Computed values

Boltzmann equation in PET-MAD, on a structure that the potential relaxed and DFT didn't run on YAg2BiSe4 (R-3m), temperature: 200 finished: mean lattice thermal conductivity at 200 K by the Boltzmann equation in a learned potential = 0.82 W/(m K), lattice thermal conductivity in its best direction at 200 K by the Boltzmann equation in a learned potential = 0.95 W/(m K), lattice thermal conductivity in its worst direction at 200 K by the Boltzmann equation in a learned potential = 0.55 W/(m K), ratio of the best direction's lattice thermal conductivity to the worst's at 200 K by the Boltzmann equation in a learned potential = 1.75, mean lattice thermal conductivity with one isotope of each element at 200 K by the Boltzmann equation in a learned potential = 0.82 W/(m K), mean width of the phonons, as a share of their frequency, at 200 K by the Boltzmann equation in a learned potential = 7.4 %
r²SCAN+rVV10 run on alpha-BeI2 (Ibam) finished: density = 4.28 g/cm³, energy above competing phases = 13 meV/atom, cohesive energy = 2.90 eV/atom [experimental value: density 4.325 g/cm³ (orthorhombic, 298 K); BeI2 (phase not stated): cohesive energy 165.6 kcal/mol (298 K)]
r2SCAN run on MoNaO2 (R-3m) finished: largest atomic moment = 0.76 μB, magnetisation = 0.00 T, size of the spin polarisation at Fermi level = 0.0 %, lead of parallel spins over the best other order = -29 meV per magnetic atom
r²SCAN+rVV10 run on Tc2LaKO6 (Pmma) finished: formation energy = -2.38 eV/atom
PBE run on Cr2CeSi2N (P4/mmm) finished: shear modulus = 114.5 GPa, Young's modulus = 278 GPa
r2SCAN run on CoMnB (Pnma) finished: density = 7.25 g/cm³, energy above competing phases = 56 meV/atom, cohesive energy = 5.04 eV/atom, states at Fermi level = 0.48 per eV per atom
PBEsol run on Mg3Pt4Zn (P4/mmm) finished: volume = 14.9 Å³/atom
r2SCAN run on AlTlSCl2 (Pnma) finished: formation energy = -1.37 eV/atom